CH₃CH(CH₃)OH* → CH₃CH(CH₃)O* + H* on Mo(110) already carrying 10.7 × 10¹⁴ F adatoms/cm² (1.12 nm² cell) was studied in harmonic transition-state theory on r2SCAN+rVV10//rev-vdW-DF2 (remark: the same calculation in rev-vdW-DF2 missed its lab check on clean surfaces' barriers; the layer has a lower arrangement that the search missed; the barrier may be too high, as the path starts above the reactants' lowest state; may be too fast, as any rise to the separated fragments isn't counted), where its 200 °C forward rate constant, log10(k/s⁻¹) equals 5.6, its 300 °C forward rate constant, log10(k/s⁻¹) equals 6.9 and its 400 °C forward rate constant, log10(k/s⁻¹) equals 7.8.